First-principles data

Crystal	System	Theory	Remark	Core-level C 1s binding-energy shift (relative to C bonded to 3 C in gaseous benzaldehyde) [eV]	Final-state (screening) part of the C 1s shift (relative to C bonded to 3 C in gaseous benzaldehyde) [eV]
hydroxylated α-Al2O3 (0001) facet with bridge-bonded OH at a surface concentration of 15.3/nm²	C atom (in a molecule with no bond to the surface; bonded to 3 C) of intact adsorbed benzaldehyde, at a coverage of 0.73/nm²	r2SCAN ΔSCF on r2SCAN+rVV10 geometries	not checked against measurements; less sure, as electrons probably drifted into a level that the hole pulls down	-1.05	-0.90